First-principles data

Crystal; System; Functional; Remark; Result
hafnon (hafnium orthosilicate); P_{Si}-Ti_{Hf} pair, in its lowest form at each charge; HSE06 hybrid DFT; "the supercell may bias an open shell's anisotropy; not checked against measurements"; "hydrostatic strain-induced shift in formation energy for charge state q = -1 at ΔV/V = -1.5%, with E_F at the valence band maximum 63 meV; hydrostatic strain-induced shift in formation energy for charge state q = -1 at ΔV/V = +1.5%, with E_F at the valence band maximum -80 meV; E_form(ε_biax = -2%) − E_form(ε_biax = 0), (001) plane, q = -1, E_F = E_V 102 meV; E_form(ε_biax = +2%) − E_form(ε_biax = 0), (001) plane, q = -1, E_F = E_V -211 meV; change in defect formation energy at -1% strain under uniaxial stress along [100] for charge state -1, most favorable orientation, Fermi level at the VBM 22 meV; change in defect formation energy at +1% strain under uniaxial stress along [100] for charge state -1, most favorable orientation, Fermi level at the VBM -50 meV"
Si vacancy with added H near the interface of SiO2 on Si(001) (model 2); 2.7 Å into the Si from interface 1; TASK; "one site in one model; the same calculation in HSE06 missed its lab check"; E(0/-1) − E_V, with E_V of Si 0.41 eV
amorphous oxide with a metal composition of In:Ga:Zn = 10:1:1; "O atom (bonded to 3 In; 2.91 Å from the defect) at an O vacancy (charge +2; the missing O was bonded to 4 In; nearest metals In at 2.1 Å, In at 2.2 Å, In at 2.5 Å, In at 2.6 Å and Zn at 3.4 Å)"; HSE06 on r2SCAN geometries; "such values missed their lab check; a learned potential made the glass"; ¹⁷O NMR quadrupolar coupling parameter C_Q 3.50 MHz
HfO2 in the tetragonal P42/nmc phase with S at an anion-site fraction of 1.56%; stress-free, Hf32O63S cell; r2SCAN meta-GGA; "not checked against measurements; the tetragonal cell is distorted, and is tetragonal only on average"; calculated energy band gap (counting any defect levels) 4.30 eV
monoclinic (P21/c) ZrO2 with Ca on 6.25% of the cation sites and compensating vacancies on 3.12% of the O sites; clamped to the polar phase's (001) plane at 0% biaxial strain, in its own lowest orientation, one quasi-random Zr30Ca2O62 cell; r2SCAN+rVV10; -; "⟨Z*⟩ of Ca 2.48 e; ⟨Z*⟩ of Zr 5.24 e; ⟨Z*⟩ of O -2.62 e"
dissociation of HCN* into CH* and N* on the Si-terminated NbSi2(10-12) surface precovered with 3.9 Si atoms/nm²; 1.53 nm² cell; RPBE//rev-vdW-DF2; the search may have missed a lower arrangement of the layer; "barrier height from the adsorbed reactant to the transition state 1.07 eV; TS energy vs. gas-phase reactant 0.39 eV"
clean wurtzite ZnO(10-10) slab; ordered monolayer of the alcohol C10H5F17O (R-OH → RO* + H*, R = 1H,1H,2H,2H-perfluorodecyl, H* on a surface anion), 2.39 molecules per nm², 2 per cell; rev-vdW-DF2; "this kind of calculation missed its lab check; protons moved, so the layer isn't quite the equation's product"; height of the monolayer's topmost atom above that of the uncoated surface, excluding hydrogen atoms 10.3 angstrom
pristine (0001) facet of alpha-Al2O3; band of the antisymmetric Mo-F stretch of F bonded to Mo (one mode per cell) at the reacting site after the step MoF6 → MoF5* + F*, 1.4 nm² cell; HSE06-D3(BJ); "such values missed their lab check in r2SCAN+rVV10; the product may have lower forms; less sure, as it couples to atoms that were held"; harmonic vibrational frequency 641 1/cm
hydroxylated monoclinic HfO2(-111) slab carrying 2.3 bridging and 2.3 terminal OH groups per square nanometer; "band of the O-H stretch of hydrogen-bonded OH bonded to two Hf (the lower in wavenumber of 2 such; one mode per cell) at the reacting site after the step O-H* + SiCl4 → O-SiCl3* + HCl, 1.3 nm² cell"; DFT (PBEsol); "not checked against measurements; the product may have lower forms"; per-cell infrared absorption intensity for light polarized normal to the surface 25 km/mol
GaAs(110) (clean surface); "etch step (*As)2(*AsH)GaF → the surface without it + GaF(g) (GaF leaving; once the site has reacted with 1 HF), 1.35 nm² cell"; r2SCAN+rVV10; -; shift in the out-of-plane dipole per cell relative to the pre-step surface (positive toward vacuum, after reaction and loss of any volatile product) 0.20 e Å
Cl-terminated Ge(110); "reaction PH3(g) + Cl* → PH2* + HCl(g) (exchange with a surface group; the two bonds swap partners) at a surface Ge atom, 1.36 nm² cell"; transition-state theory on HSE06-D3(BJ)//r2SCAN+rVV10; "not checked against measurements; includes the strain of a crowded layer"; "log₁₀ of the rate of crossing the barrier from the gas, per free site, in s⁻¹, at p = 1 Torr and T = 300 °C -15.4; log₁₀ of the rate of crossing the barrier from the gas, per free site, in s⁻¹, at p = 1 Torr and T = 400 °C -12.8; log₁₀ of the rate of crossing the barrier from the gas, per free site, in s⁻¹, at p = 1 Torr and T = 500 °C -10.9; log10 of the surface reaction rate constant in s⁻¹, starting from the adsorbed state, at 300 °C -8.3"
a 4-atom In cluster on bare RuAl(110); lowest form found, unreacted with the surface; RPBE; "the same calculation in r2SCAN+rVV10 missed its lab check; a larger cell may hold a lower, longer shape"; "binding energy per atom relative to isolated adatoms (positive = bound) -0.06 eV; adatom detachment energy (one atom, final state an isolated adatom) -0.22 eV; E_b = (E_slab + n E_atom − E_cluster/slab)/n 2.64 eV; binding energy relative to separate adsorbed clusters of 2 and 2 atoms (positive if bound) -0.25 eV"